Calculated properties

compound & space group & functional & electronic density of states near the Fermi level (within about 0.2 eV) [states/eV per atom] & avg. Fermi velocity vF [10⁵ m/s] & spin polarization P close to the Fermi level [%] & largest on-site spin moment [Bohr magnetons] \\
\hline
Al1 Fe1 Ir1 Nb1 & F-43m & optPBE-vdW & 0.497 & 2.774 & 88.35 & 1.084 \\